First-principles data

| compound | space group | case | theory | remark | result |
|---|---|---|---|---|---|
| La2CoRhO6 | R-3 | (11-20) surface, 11.2 Å film | HSE | - | maximum atom-resolved spin moment 3.114 μB |
| Co4PdNi | Amm2 | (110) surface, 5.4 Å film | HSE | doubtful: the cells may be in different spin or electronic states, so their differences needn't come from the stated change | total magnetic moment per atom 1.56 μB per atom |
| Sn4TiS5Se5 | - | isolated sheet | HISS | - | EA 5.48 eV |
| UNa2I6 | R-3, no. 148 | isolated sheet, 1 monolayer | HSE06+D3(BJ) | - | total magnetic moment per atom 0.22 μB per atom |
| GaNi2AgF8 | Cmmm, no. 65 | neutral point defect V_Ni, vs. pure elements, 24 atoms/cell | r²SCAN | - | formation enthalpy 3.33 eV |
| Zr5Ge3 | P63/mcm | Si substituting for Ge, 1 in 12 | r²SCAN | - | substitution energy E_sub 0.01 eV |
| Ti3AuH3 | Pm-3n | neutral Ti-on-Au antisite, 28-atom cell, from the pure elements | PET-MAD-S 1.6 (machine-learned potential) | - | formation enthalpy 1.36 eV |
| CaV3O8 | C2/m | - | HSE | doubtful | calculated electronic band gap 1.85 eV |
| ordered In0.5Ga0.5Se | P3m1, no. 156 | isolated sheet, 2-layer | r2SCAN+D3(BJ) | - | me* 0.16 m_e |
| BiCuSr | P63/mmc, no. 194 | - | MACE-MPA-0 (machine-learned potential) | - | enthalpy of formation -0.53 eV per atom |
| HfTlS2F | P21/m, no. 11 | (010) surface, 3.6 Å thick film | r²SCAN | - | EA 3.99 eV |
| LaY3Sb3Bi | Immm, no. 71 | - | r²SCAN | - | atomic volume 31.7 Å³/atom |
| ordered CdS0.5Se0.5 | Pmm2, no. 25 | neutral point defect V_Se (site 2 of 2), 24-atom supercell | r²SCAN | - | calculated largest spacing between adjacent energy levels near the Fermi level 1.204 eV; calculated energy separation between the highest filled and lowest empty states 1.204 eV |
| lead hafnate | Ima2, no. 46 | neutral point defect V_O (2-fold site), vs. pure elements, 30 atoms/cell | GGA-PBEsol | - | formation enthalpy 4.96 eV |
| SnAg2AsSe4 | P1, no. 1 | neutral point defect V_Se (next to 3 Ag, 2 As and 1 Sn), 32-atom supercell | HISS | - | DOS near EF (about ±0.4 eV) 0.216 states/eV per atom |
| Ta3B2As | P63/mmc | neutral As-on-B antisite, 36-atom cell, from the pure elements | MACE-MPA-0 (machine-learned potential) | - | formation enthalpy 1.86 eV |